Computed values

At the EAM (force field) level, Cu₂NiAg₃Al₂ in Pm shows a Cu₃Ag₃Al₂–Ni₃Ag₃Al₂ mixing energy (Pmm2 endmembers as reference) of 1.457 meV per atom.